Fe1 Zn3 (I4/mmm) | DFT-r2SCAN | mean atomic volume 13 A^3/atom